DFT results

| Crystal | System | Theory | Remark | Defect concentration giving Δκ_L/κ_L,0 = −10% at 300 K [cm^-3] | Defect concentration giving Δκ_L/κ_L,0 = −50% at 300 K [cm^-3] |
|---|---|---|---|---|---|
| InP (indium(III) phosphide) | aluminum interstitial defect, defects of charge +3, ignoring scattering from mobile carriers | HSE06 (partly with r²SCAN force constants) + T-matrix and Boltzmann transport | the same calculation in r2SCAN missed its lab check on dopants that give free carriers; the defect's scattering is probably a little low | 2e+18 | 3.1e+19 |